We ran PET-MAD-S 1.6 (machine-learned potential) on In₂CuSn in P2₁/m, #11 and found that its bulk modulus B0 is 50 GPa.